Computed values

- added bromine atom in amorphous Ta2N, ensemble average over cells, strongest binding site half occupied when equilibrated with ideal Br2 gas: RPBE on rescaled r²SCAN geometries (remark: not checked against measurements; a cell of the glass isn't fully settled; a most stable site has a host atom moved to another place, and a lower one may have been missed; a site's energy may be too low, if the glass itself settled; a learned potential made the glass) log10 of the gas pressure in bar at 25 °C 31.7, log10 of the gas pressure in bar at 100 °C 27.3, log10 of the gas pressure in bar at 400 °C 19.2
- added sulfur atom in amorphous TaN, averaged over models, preferred site half filled, in equilibrium with ³S2 as an ideal gas: r²SCAN (remark: not checked against measurements; the glass itself settled at a site, which makes this unsure; a most stable site has a host atom moved to another place, and a lower one may have been missed; a cell of the glass isn't fully settled; a learned potential made the glass) log10 of the gas pressure in bar at 25 °C -49.7, log10 of the gas pressure in bar at 100 °C -37.7, log10 of the gas pressure in bar at 400 °C -16.5
- an extra O atom in amorphous Cu50Zr50, mean over cells, most stable site half filled in equilibrium with ideal triplet O2 gas: r²SCAN (remark: not checked against measurements; a site's energy may be too low, if the glass itself settled; a most stable site has a host atom moved to another place, and a lower one may have been missed; a learned potential made the glass) log10 of the gas pressure in bar at 25 °C -188.7, log10 of the gas pressure in bar at 100 °C -148.9, log10 of the gas pressure in bar at 400 °C -78.6
- added helium atom in amorphous W2N, mean over cells, most stable site half filled in equilibrium with ideal He gas: r²SCAN (remark: not checked against measurements; a cell of the glass isn't fully settled; a learned potential made the glass) log10 of the gas pressure in bar at 25 °C 23.3, log10 of the gas pressure in bar at 100 °C 19.8, log10 of the gas pressure in bar at 400 °C 13.7
- added oxygen atom in amorphous Mo36Si18N46, averaged over models, preferred site half filled, in equilibrium with ³O2 as an ideal gas: r²SCAN (remark: not checked against measurements; a most stable site has a host atom moved to another place, and a lower one may have been missed; a learned potential made the glass) log10 of the gas pressure in bar at 25 °C -108.8, log10 of the gas pressure in bar at 100 °C -85.0, log10 of the gas pressure in bar at 400 °C -42.9
- added helium atom in amorphous WN, mean over cells, most stable site half filled in equilibrium with ideal He gas: r²SCAN (remark: not checked against measurements; a learned potential made the glass) log10 of the gas pressure in bar at 25 °C 19.4, log10 of the gas pressure in bar at 100 °C 16.7, log10 of the gas pressure in bar at 400 °C 11.9
- added fluorine atom in amorphous W2N, ensemble average over cells, strongest binding site half occupied when equilibrated with ideal F2 gas: PBEsol on rescaled r²SCAN geometries (remark: not checked against measurements; a cell of the glass isn't fully settled; a most stable site has a host atom moved to another place, and a lower one may have been missed; the glass itself settled at a site, which makes this unsure; a learned potential made the glass) log10 of the gas pressure in bar at 25 °C -87.7, log10 of the gas pressure in bar at 100 °C -68.4, log10 of the gas pressure in bar at 400 °C -34.3
- added fluorine atom in amorphous Ta50N32O18, ensemble average over cells, strongest binding site half occupied when equilibrated with ideal F2 gas: RPBE on rescaled r²SCAN geometries (remark: not checked against measurements; a site's energy may be too low, if the glass itself settled; a cell of the glass isn't fully settled; a most stable site has a host atom moved to another place, and a lower one may have been missed; a learned potential made the glass) log10 of the gas pressure in bar at 25 °C -115.6, log10 of the gas pressure in bar at 100 °C -90.6, log10 of the gas pressure in bar at 400 °C -46.5